Calculated properties

Q: What does DFT-HSE06 give for oxygen interstitial near the heterointerface of an amorphous HfO₂ film on amorphous Al₂O₃ (site in a-Al₂O₃ at 0.9 Å from interface no. 2, bound to 2 O in the +2 state and to 2 Al plus 2 Hf in the -2 state) (remark: one site in one model; a metastable level; its depth differs with its charge; this method missed its lab check)?
A: The E_t − E_v (+2/+1), a-HfO₂ is 1.15 eV, the CTL (+2/+1) depth below the a-HfO₂ CBM is 4.41 eV, the E_t − E_v (+2/+1), a-Al₂O₃ is 0.94 eV and the CTL (+2/+1) depth below the a-Al₂O₃ CBM is 4.50 eV.

Q: What does rev-vdW-DF2 give for Al(N(CH3)2)3 adsorbed on Al-terminated θ-CuAl2(001) precovered with 2.2 dmap per nm² (1.83 nm² cell, dmap: 1-dimethylamino-2-propoxide) (remark: the layer rearranges into a higher form than its reference, and a lower one may exist)?
A: The ΔWF on adsorption is 0.20 eV and the highest unscaled harmonic adsorbate frequency ω_max is 3069 cm^-1.

Task: estimate the DFT-r2SCAN result for the (Hᵢ + S_P) complex in indium phosphide (InP) (charge 0, C3v symmetry, further mode above the host's phonon bands: the 2nd highest of 3, largest on a P with 4 In and 1 H as neighbours) (remark: the structure may be metastable in r2SCAN).
Answer: harmonic wavenumber 354 cm^-1

Task: estimate the transition-state theory with Eckart tunneling on PBE0-D3(BJ)//ωB97X-D3(BJ) result for the gas-phase reaction MoH2Cp2 + HOSiH2OSiH2OH → MoH(OSiH2OSiH2OH)Cp2 + H2 (path: direct proton transfer from the second OH; second reactant: a molecular model of a pair of neighbouring silanols; surface modeled: silica) (remark: not checked against measurements).
Answer: common logarithm of the high-pressure limiting rate coefficient in cm³ molecule⁻¹ s⁻¹ at 100 °C -38.0, common logarithm of the high-pressure limiting rate coefficient in cm³ molecule⁻¹ s⁻¹ at 200 °C -33.4, common logarithm of the high-pressure limiting rate coefficient in cm³ molecule⁻¹ s⁻¹ at 300 °C -30.4 and common logarithm of the high-pressure limiting rate coefficient in cm³ molecule⁻¹ s⁻¹ at 400 °C -28.3

Q: What does DD-PBE0 on HSE06 geometries give for the (Y_Hf + C_O) complex in HZO (HfZrO₄) (Pc) (polar orthorhombic phase, Hf and Zr in alternate (001) planes, charge 0, spin 1/2, on the O site with 2 Hf and 2 Zr at a mean 2.19 Å, about C1 symmetry, nucleus: O with 2 Zr at 1.99 to 2.15 Å and 1 Y at 2.25 Å, 2.62 Å from the atom with the most spin) (remark: this charge is never the stable one)?
A: The a_iso(¹⁷O) is -16.8 MHz, the anisotropic ¹⁷O hyperfine coupling constant b (A∥ = a + 2b) is -5.27 MHz and the spin density integrated over the atom's Voronoi cell is 0.036 electrons.

Task: estimate the DFT-r2SCAN result for gallium vacancy in the vicinity of the interface between a pseudomorphic Al₀.₅Ga₀.₅N layer and GaN(0001) (in Al₀.₅Ga₀.₅N, 4.1 Å from interface 1 (GaN (0001), Ga face, against Al₀.₅Ga₀.₅N), 4 N first neighbours) (remark: one site in one model; the same calculation in HSE06 missed its lab check).
Answer: 0/-1 CTL relative to the GaN VBM 0.90 eV, -1/-2 CTL relative to the GaN VBM 1.32 eV and -2/-3 CTL relative to the GaN VBM 1.65 eV

Task: estimate the RPBE//rev-vdW-DF2 result for CH3CH2I adsorbed on Ru(0001) precovered with 1.3 dmbd per nm² (1.59 nm² cell, dmbd: 2,3-dimethylbutadiene) (remark: the same calculation in rev-vdW-DF2 missed its lab check on clean surfaces; the clean surface's cell may differ in width).
Answer: ΔE_ads relative to the clean surface (positive = weaker adsorption) 0.18 eV

Task: estimate the r2SCAN+rVV10 result for wz-AlN:Sr,Sn with 25% Sr and 25% Sn as percentages of all cation sites (zero stress, single Al₂₄Sr₁₂Sn₁₂N₄₈ SQS, homogeneous polarization switching via the nonpolar h-BN-like phase) (remark: this method missed its lab check; real films switch at far lower fields).
Answer: intrinsic coercive field for forward switching, from the steepest slope of the energy path 38.0 MV/cm and backward intrinsic coercive field (maximum-slope estimate from the switching path) 32.4 MV/cm

Task: estimate the r2SCAN on HSE06 geometries result for a Mn_Ti center in anatase titanium dioxide (I4₁/amd) (charge 0, spin 3/2, about D2d symmetry, nucleus: Ti with 6 O at 1.91 to 1.99 Å, 3.02 Å from the atom with the most spin, mean of 4 alike).
Answer: spin density integrated over the atom's Voronoi cell 0.009 electrons

Q: What does r2SCAN with a full core hole give for an O atom (neighbours In at 2.01 Å (which has 5 O), In at 2.08 Å (5 O), In at 2.09 Å (5 O); 2.44 Å from the defect) at an O vacancy (charge +2; the missing O was bonded to 3 In; nearest metals In at 2.1 Å, In at 2.2 Å, In at 2.4 Å, In at 2.8 Å and In at 3.3 Å) in amorphous form of In₂O₃ (broadened by 1 eV, energy scale aligned to the experimental peak of ZnO) (remark: such values missed their lab check; a learned potential made the glass)?
A: The O K-edge absorption threshold (taken at a cross-section of 0.25 Mb) is 531.10 eV, the O K-edge XAS intensity-weighted average energy (IWAE, 528–548 eV) is 538.22 eV, the location of the 1st of 4 maxima in the O K-edge absorption cross-section is 532.4 eV, the O K-edge XAS peak position (peak 2 of 4) is 536.0 eV, the energy of the 3rd of 4 peaks in the O K-edge XAS spectrum is 541.3 eV and the X-ray absorption peak energy E_p (O K edge, 4th of 4 peaks) is 545.5 eV.

Task: estimate the DFT-r2SCAN result for a Zn atom (bonded to 4 O; 2.43 Å from the defect) at an O vacancy (charge +2; the missing O was bonded to 1 Ga and 2 Zn; nearest metals Zn at 2.3 Å, Zn at 2.4 Å, Zn at 2.9 Å, Ga at 3.0 Å and Ga at 3.1 Å) in a-In–Ga–Zn–O with cation ratio In:Ga:Zn = 1:3:6 (remark: such values missed their lab check; a learned potential made the glass; includes a lasting rearrangement of the glass).
Answer: C_Q (e²qQ/h) of ⁶⁷Zn 37.5 MHz and EFG asymmetry parameter η 0.53

Task: estimate the LAK on r2SCAN geometries result for a Ga atom (neighbours O at 1.79, 1.87 and 1.94 Å; nearest metal Ga at 3.01 Å; 1.7 Å from the defect) at an O vacancy (charge +1; the missing O was bonded to 3 Ga; nearest metals Ga at 1.5 Å, Ga at 1.7 Å, Ga at 3.0 Å, Ga at 3.2 Å and Ga at 3.6 Å) in amorphous gallium-zinc oxide (5:1 Ga:Zn) (remark: a learned potential made the glass; this form is never the stable one in HSE06).
Answer: s contribution to the local spin moment in the PAW sphere 0.039 electrons, p spin population ρ_p inside the atom's PAW sphere 0.060 electrons and d contribution to the atomic spin moment inside the PAW sphere 0.016 electrons

Q: What does r2SCAN on r2SCAN+rVV10 geometries give for intact adsorbed CF3COOH on bare Ge(100), with buckled dimers (p(2×2)) (coverage 0.78 per nm²)?
A: The change in vacuum level on adsorption (after minus before) is 0.35 eV.

Task: estimate the DFT-r2SCAN result for the (V_Hf + W_Hf) complex in monoclinic hafnium oxide (spin magnetic moments of 1 and 0 μB in charge states +1 and 0, respectively, metastable in charge state 0) (remark: one charge is never the lowest (negative U); this method missed its lab check).
Answer: (+/0) charge transition level above the VBM 1.01 eV and donor ionization energy (+/0) 3.57 eV

Task: estimate the DFT-PBEsol result for a single Fe adatom at a close-packed step of Ir(100) (remark: the same calculation in r2SCAN+rVV10 missed its lab check on metal adatoms).
Answer: adsorption energy of the adatom attached to the step from the lower terrace, free-atom reference (negative = bound) -6.157 eV

Task: estimate the RPBE//r2SCAN+rVV10 result for the reaction NH2* + H2O2 → OOH* + NH3 (surface group's replacement) on GaN (101̄0) facet with one Ga–NH₂ bond per top Ga and one N–H bond per top N (slab area 0.99 nm² per cell) (remark: not checked against measurements).
Answer: adsorption energy E_ads of the reactant (negative = exothermic) -0.25 eV, energy of the separated products relative to the separated reactants -0.45 eV, final-state energy with the by-product desorbed, referenced to the isolated reactants (best site found) -0.65 eV and energy of reaction with all products still adsorbed, relative to the isolated reactants 0.76 eV